compound  symmetry  system  theory  remark  result
Mn3Fe8O16  P2  -  r2SCAN+U  -  density 4.87 g/cm³; energy above competing phases 46 meV/atom
Mn5Ge3C  P63/mcm, #193  -  r2SCAN  -  largest atomic moment 2.77 μB; magnetisation 1.38 T; size of the spin polarisation at Fermi level 7 %; lead of parallel spins over the best other order 11 meV per magnetic atom
SrGdMnFeO6  P21, #4  -  r2SCAN+U  -  bulk modulus 183 GPa
ordered Sn0.6Ge0.4  P-3, #147  -  r2SCAN  -  energy above competing phases 47 meV/atom; cohesive energy 3.46 eV/atom; states at Fermi level 0.17 per eV per atom
Ba2NiPdO5  C2/m, #12  -  r2SCAN+U  -  formation energy -1.86 eV per atom
Lu2RuO5  Cm, #8  -  r2SCAN  the magnetic order is undecided  largest atomic moment 1.18 μB; magnetisation 0.01 T; size of the spin polarisation at Fermi level 8 %
RhTi4N3  I4mm, #107  -  r2SCAN  -  shear modulus 128.6 GPa; Young's modulus 329 GPa
ordered MnSn0.5Ge0.5  P21, #4  -  r2SCAN  -  volume 16.9 Å³ per atom
Ti4MnInGa2  P4/mmm  -  r2SCAN  -  bulk modulus 102 GPa
W2Be2C3  P63/mmc  (0001) surface  r2SCAN  -  surface energy 1.49 J/m²
CrNiC  Pmc21  -  r2SCAN  -  net magnetic moment 0.00 μB per atom
Li3GeS2 (0001)  R-3m, #166  -  r2SCAN  -  surface energy 0.26 J/m²